[MACE-MPA-0 (machine-learned potential)] FeAlGe (space group I4mm, tetragonal), Al_Ge[0] defect, supercell size: 27 atoms, reference: pure elements: formation energy = -0.64 eV
[rev-vdW-DF2] β-arsenic telluride (space group R-3m, rhombohedral), Ag_As defect, 1 of 14 replaced: substitution energy = 0.31 eV
[PBEsol] ScHfTi2Sb2 (space group I4mm), Ta substituting for Ti, 1 in 10: substitution energy = 0.49 eV
[r²SCAN+D3(BJ)] Cu2HfSSe2 (space group C2/m, monoclinic): hole mass (harmonic mean over directions) = 0.849 m_e
[HSEsol] PdNi4Cu4 (space group I4/mmm), (001) surface, 3.5 Å film (remark: doubtful: the run may have ended in a false, metastable or unconverged electronic or spin state): work function = 4.72 eV
[r²SCAN] fct CoPt, Bi_Co defect, 1 of 16 replaced: density of states within about 0.4 eV of the Fermi level = 0.784 states/eV per atom, spin polarisation near the Fermi level = -62.89 %, largest spin moment on one atom = 2.180 μB
[r²SCAN+SOC] SrPt2B (space group P3212, trigonal), C_B defect, 1 of 9 replaced (remark: doubtful: it includes the strain energy of another functional's geometry): substitution energy = 1.52 eV
[LDA] wurtzite-stannite copper zinc silicon selenide, As_Zn defect, 1 of 4 replaced: net spin moment of the cell = 0.999 μB, largest spin moment on one atom = 0.568 μB
[r²SCAN] Ca2FeIrO6 (space group C2/m, monoclinic) (remark: not the ground state): density of states within about 0.4 eV of the Fermi level = 0.271 states/eV per atom, spin polarisation near the Fermi level = -61.57 %, largest spin moment on one atom = 3.951 μB
[HSE06] CeRu2P2 (space group I4/mmm, tetragonal), (100) face, 8.0 Å thick (remark: doubtful: it includes the strain energy of another functional's geometry): surface energy = 1.81 J/m²
[MGGAC] alpha-cristobalite germanium dioxide (space group P41212, tetragonal), Rh_Ge defect, 1 of 8 replaced (remark: doubtful): theoretical widest gap near the Fermi level = 1.176 eV [experiment: undoped GeO2 (amorphous): optical gap 5.63 eV]
[r²SCAN] Rh2Co3 (space group R-3m, rhombohedral), (10-11) face, 4.5 Å thick: surface energy = 2.35 J/m²
[r²SCAN] Ta3W2Mo4 (space group P-3m1, trigonal), V_Mo[0] defect (next to 1 Mo, 4 Ta and 3 W), supercell of 36 atoms: density of states within about 0.4 eV of the Fermi level = 0.545 states/eV per atom
[HSE06] GaAlCl4 (space group P21/c), (001) surface, 4.7 Å film: theoretical smallest direct gap = 5.397 eV
[HSE06] AuAsO4 (space group I-4, tetragonal): bulk modulus = 54 GPa
[r²SCAN+D3(BJ)] Mg2NiBr6 (space group C2/m, monoclinic), 2D sheet, 1-layer slab: mean electron effective mass = 2.53 electron masses
[r²SCAN] Sn6SiO8 (space group I-4m2, tetragonal), Li_Sn defect, 1 of 12 replaced (remark: doubtful): net spin moment of the cell = 0.470 μB, largest spin moment on one atom = 0.031 μB
[r²SCAN] TiS (space group P63/mmc), Cl substituting for S, 1 in 18: lattice constant a = 3.265 Å, lattice constant c = 6.442 Å, mean distance from the doped site to its 6 nearest neighbours = 2.571 Å, change in volume per atom = 0.281 %
[BEEF-vdW] Zr2TiNbN4 (space group P-6m2, hexagonal), (11-20) face, 7.6 Å thick: work function = 3.97 eV
[PBEsol] YCuP (space group I41md, tetragonal): elastic constant C33 = 255.1 GPa, elastic constant C44 = 78.50 GPa, Poisson's ratio (Hill average) = 0.235, longitudinal speed of sound in a polycrystal = 6.179 km/s, transverse speed of sound in a polycrystal = 3.637 km/s, elastic Debye temperature = 466.4 K
[r²SCAN+rVV10] CaPdNi2 (space group R-3m), neutral Pd vacancy (6-fold site), 36-atom cell, from the pure elements (remark: doubtful: it includes the strain energy of another functional's geometry): formation energy = 2.39 eV
[r²SCAN] Cs4Au3Ag (space group Pmm2, orthorhombic): lattice constant a = 4.988 Å, lattice constant b = 5.119 Å, lattice constant c = 12.86 Å
[SOGGA] Y6C2NTe3 (space group C2/m), (010) surface, 11.3 Å film (remark: doubtful: it includes the strain energy of another functional's geometry): surface energy = 1.33 J/m²
[vdW-DF-cx] Sr2Ag4In3Al (space group P-4m2), neutral Ag interstitial, 30-atom cell: density of states within about 0.4 eV of the Fermi level = 0.466 states/eV per atom